Calculated properties

| formula | space group | case | theory | remark | result |
|---|---|---|---|---|---|
| Ga-substituted polar orthorhombic ZrO₂ with Ga on 6.25% of cation sites and 1.56% of the O sites vacant to compensate it | - | clamped to the polar phase's (111) plane at +2% biaxial strain, in its own lowest orientation, one quasi-random Zr30Ga2O63 cell | LDA | not checked against measurements | shortest edge of the pseudocubic cell 5.038 Å; middle edge of the pseudocubic cell 5.049 Å; longest edge of the pseudocubic cell 5.243 Å |
| F_O in amorphous In-Ga-Zn-O (In:Ga:Zn = 5:1:6) | - | at an O site originally bonded to Zn at 1.91 Å, Zn at 1.93 Å, Zn at 1.94 Å, Zn at 1.98 Å | HISS | a learned potential made the glass; not checked against measurements; one site in one model | Fermi level, counted upwards from the conduction band minimum, at which the ion takes two electrons and parts into a neutral O vacancy and a distant ion (charge +1) 0.12 eV |
| a-GaZnO (Ga:Zn = 5:1) | - | Ga atom (neighbours O at 1.82, 1.83, 1.87 and 1.92 Å; nearest metal Ga at 2.98 Å; 2.06 Å from the defect) at an O vacancy (charge +2; the missing O was bonded to 3 Ga; nearest metals Ga at 2.0 Å, Ga at 2.1 Å, Ga at 2.7 Å, Ga at 2.9 Å and Ga at 3.3 Å) | r²SCAN | not checked against measurements; a learned potential made the glass; includes a lasting rearrangement of the glass; without the cell's charged background, about 0.2 eV higher per unit of positive charge; with the core hole its sign may differ | initial-state Ga 1s binding-energy shift (relative to its element's mean in the defect-free film) 0.60 eV; initial-state Ga 1s binding-energy shift (relative to the same atom without the defect) 0.34 eV |
| cubic gallium monoarsenide | - | (Hᵢ + Si_{Ga}) complex, charge +1, spin 1/2, about C3v symmetry, nucleus: Ga with 4 As at 2.44 to 2.46 Å, 5.88 Å from the atom with the most spin, mean of 3 alike | DD-PBE0 on HSE06 geometries | this charge is never the stable one; the isotropic part lacks core polarization | isotropic ⁶⁹Ga hyperfine coupling a 47.9 MHz; axial ⁶⁹Ga hyperfine coupling b (A∥ = a + 2b) 3.59 MHz |
| zinc blende gallium monophosphide | #216 | (Hᵢ + Cd_{Ga}) complex, charge -1, spin 1/2, about C3v symmetry, nucleus: P with 3 Ga at 2.32 to 2.33 Å and 1 Cd at 2.50 Å, 5.6 Å from the atom with the most spin, mean of 3 alike | r2SCAN on HSE06 geometries | this charge is never the stable one; the isotropic part lacks core polarization | isotropic ³¹P hyperfine coupling a 48.2 MHz; axial ³¹P hyperfine coupling b (A∥ = a + 2b) 4.40 MHz |
| solid Zr(C6H10NO)2(NEt2)2 (C6H10NO has SMILES CN=C(C)C=C(C)[O-]) | - | molecular crystal, space group C2/c, 2 formula units per primitive cell | r2SCAN+rVV10//rev-vdW-DF2 | the same calculation in rev-vdW-DF2 missed its lab check on differences between like compounds | sublimation enthalpy at 298 K 136.6 kJ/mol |
| alpha-aluminum(III) oxide | #167 | point defect Sc_{Al}, net spin 1 μB at charge +1 and 0 μB at charge 0 | DD-r2SCAN | such values missed their lab check | vertical emission energy if radiative (electron capture at charge +1) 7.12 eV; vertical photoionization energy (hole release from charge +1) 3.03 eV |
| AlN (wurtzite, overall cation-site occupancy: Mg 25%, Hf 25%, adjacent basal planes filled with dopants in turn) | - | stress-free, Al24Mg12Hf12N48 cell, uniform polarization reversal through the layered hexagonal structure | r²SCAN | not checked against measurements | switching barrier 57.4 meV per formula unit; energy of the reversed state relative to the start, with the dopants left in place 0.0 meV per formula unit; spontaneous polarization (half the charge switched along c) 118.6 μC/cm² |
| near-interfacial O_i defect in the SiO₂-on-4H-SiC(112̄0) structure | - | 0.4 Å into the amorphous SiO2 from interface 2, bonded to 1 C + 2 Si at charge 0, bonded to 2 Si at charge -2, Fermi level at the VBM of 4H-SiC, against O2 molecules | r²SCAN | one site in one model; not checked against measurements | formation energy (charge 0) 0.52 eV |
| interstitial Zn near the a-HfO₂/a-In₃GaZn₂O₈ interface | - | 2.7 Å into the amorphous In3GaZn2O8 from interface 2, bonded to 4 O at charge +2 | HSE06 | one site in one model; shallow levels aren't counted | stable charge across the gap of amorphous In3GaZn2O8 2 e |
| α-cristobalite SiO₂(101) slab with single (Q3) silanols at a coverage of 4.9 nm⁻² | - | C atom (in C8H17FeN2; bonded to H, N and 2 C; one of 2 alike) of the adsorbed product of the step O-H* + Fe(iPr-amd)2 → O-Fe(iPr-amd)* + HiPr-amd (iPr-amd = N,N'-diisopropylacetamidinato), coverage 0.61 per nm² | r2SCAN ΔSCF on r2SCAN+rVV10 geometries | not checked against measurements; the product may have lower forms | initial-state part of the C 1s shift (relative to C bonded to 4 H in gaseous CH4) 1.92 eV |
| hafnium(IV) oxide (HfO₂) | #29 | point defect In_{Hf}, charge -2, spin 1/2, about C1 symmetry, nucleus: O with 3 Hf at 2.05 to 2.14 Å, 2.55 Å from the atom with the most spin | DD-PBE0 on HSE06 geometries | this charge is never the stable one; the electron may be partly the host's own | isotropic ¹⁷O hyperfine coupling a -66.0 MHz; axial ¹⁷O hyperfine coupling b (A∥ = a + 2b) -3.90 MHz; quadrupole coupling eQVzz/h of ¹⁷O -0.90 MHz; net spin on the atom (in its Voronoi cell) 0.056 electrons |
| niobium monoarsenide (NbAs) | #109 | unsupported (100) film with a thickness of 0.69 nm, made, 4 atomic layers, with 2.4 F atoms/nm² adsorbed in an ordered layer on the top face, 300 K, current along [010] | RPBE on rescaled r2SCAN geometries | not checked against measurements; a slightly lower magnetic state may exist; for the clean film: a slightly lower magnetic state may exist | ratio to the clean film's ballistic conductance (along the same crystal direction) 0.733 |
| wurtzite aluminium nitride | #186 | (Hᵢ + Ti_{Al}) complex, charge +1, spin 1/2, about Cs symmetry, nucleus: Al with 4 N at 1.89 to 1.90 Å, 3.2 Å from the atom with the most spin, mean of 2 alike | PBEsol on HSE06 geometries | this charge is never the stable one | quadrupole coupling eQVzz/h of ²⁷Al 1.38 MHz; net spin on the atom (in its Voronoi cell) 0.006 electrons |
| amorphous In-Ga-Zn oxide (In:Ga:Zn = 1:3:6) | - | O atom (bonded to 1 In, 1 Ga and 2 Zn; 3.70 Å from the defect) at an O vacancy (charge 0; the missing O was bonded to 1 Ga and 3 Zn; nearest metals Zn at 1.7 Å, Zn at 1.7 Å, Zn at 1.9 Å, Ga at 2.1 Å and Ga at 3.3 Å) | r²SCAN | not checked against measurements; a learned potential made the glass; with the core hole its sign may differ | initial-state O 1s binding-energy shift (relative to its element's mean in the defect-free film) 0.29 eV; initial-state O 1s binding-energy shift (relative to the same atom without the defect) 0.15 eV |
| beta-Ga2O3 | C2/m | Li on Ga's site next to Zr on Ga's site, charge +1, spin 1, on the Ga site with 4 O at a mean 1.84 Å and the Ga site with 6 O at a mean 2.00 Å, about C1 symmetry, nucleus: Ga with 6 O at 1.92 to 2.09 Å, 2.02 Å from the atom with the most spin | PBEsol on HSE06 geometries | - | quadrupole coupling eQVzz/h of ⁶⁹Ga 10.8 MHz; net spin on the atom (in its Voronoi cell) -0.005 electrons |